First-principles data

We ran r2SCAN+rVV10 on LiSnBr₃ (lithium tin bromide) (R3c) and found that its magnetic moment is 0.0 μB per atom. When Ba₃Ga₂N₄ (barium gallium nitride) (Pnna) is calculated with DFT-r2SCAN, the magnetic moment is 0.0 μB per atom. When VFe14Ge (Pm-3m) is calculated with DFT-r2SCAN, the magnetic moment is 2.1 μB per atom. When K₃U₂O₇ (potassium uranium oxide) (I4/mmm) is calculated with DFT-r2SCAN (remark: the magnetic order is undecided), the magnetic moment is 0.0 μB per atom. We ran DFT-r2SCAN on Na₅Ag₃S₄ (sodium silver sulfide) (Pccm) and found that its magnetic moment is 0.0 μB per atom. When CdSn₂As₂ (cadmium tin arsenide) (R-3m) is calculated with r2SCAN+rVV10, the magnetic moment is 0.0 μB per atom. We ran DFT-r2SCAN on BaSrSiS₄ (P2₁/c) and found that its magnetic moment is 0.0 μB per atom. When CdGa₂SiN₄ (I-42m) is calculated with DFT-r2SCAN, the magnetic moment is 0.0 μB per atom. When half-Heusler TiPtSn (F-43m) is calculated with r2SCAN+rVV10, the magnetic moment is 0.0 μB per atom. We ran DFT (LDA) on La₄CoIn intermetallic (F-43m) and found that its magnetic moment is 0.0 μB per atom. When AgZn4 (P21/m) is calculated with DFT-r2SCAN, the magnetic moment is 0.0 μB per atom. When Zn₂SiSe₄ (I-42m) is calculated with DFT-HSE06, the magnetic moment is 0.0 μB per atom. When Er₄AlS₂ (erbium aluminum sulfide) (Cmcm) is calculated with DFT-r2SCAN (remark: 4f moments left out), the magnetic moment is 0.0 μB per atom. When La₃TaReO₁₀ (lanthanum tantalum rhenium oxide) (Cm) is calculated with DFT-r2SCAN, the magnetic moment is 0.0 μB per atom. We ran DFT-r2SCAN on hexagonal thulium manganite (P6₃cm) (remark: 4f moments left out; the magnetic order is undecided) and found that its magnetic moment is 0.3 μB per atom. We ran r2SCAN+rVV10 on Gd₂PI₂ (P-3m1) and found that its magnetic moment is 0.0 μB per atom. We ran DFT-HSE06 on MgIrO4 (P21/c) and found that its magnetic moment is 0.0 μB per atom. When Na₂AsS₃ (C2/m) is calculated with DFT-HSE06, the magnetic moment is 0.0 μB per atom. When In2TeSe4 (C2/m) is calculated with r2SCAN+rVV10, the magnetic moment is 0.0 μB per atom. We ran DFT-r2SCAN on Nb₃Be₂B₄ (niobium beryllium boride) (C2/m) and found that its magnetic moment is 0.0 μB per atom. When Ca₃AlN₃ (calcium aluminum nitride) (P2₁/c) is calculated with DFT-r2SCAN, the magnetic moment is 0.0 μB per atom. We ran DFT-r2SCAN on Nb6OsPd (Pm-3) and found that its magnetic moment is 0.0 μB per atom. When Sr₃Lu₄O₉ (strontium lutetium oxide) (R32) is calculated with DFT-r2SCAN, the magnetic moment is 0.0 μB per atom. When RuNbO4 (C2/m) is calculated with DFT-r2SCAN (remark: the magnetic order is undecided), the magnetic moment is 0.0 μB per atom.